At the LDA level, wurtzite AlN with Gd on 8.33% of the cation sites ((0001) film at -2% biaxial strain, one quasi-random Al44Gd4N48 cell, lowest unconstrained path found for polarization reversal in 48 formula units) (remark: not checked against measurements) shows a switching barrier of 75.4 meV per formula unit.

At the HSE06 on r2SCAN+rVV10 geometries level, wurtzite-type Zn0.67Mg0.33O containing Sn at 2.08% of cation sites and charge-balancing cation vacancies at 2.08% of cation sites (stress-free, one quasi-random Zn30Mg16SnO48 cell, lowest unconstrained path found for polarization reversal in 48 formula units) (remark: not checked against measurements) shows a switching barrier of 34.8 meV per formula unit.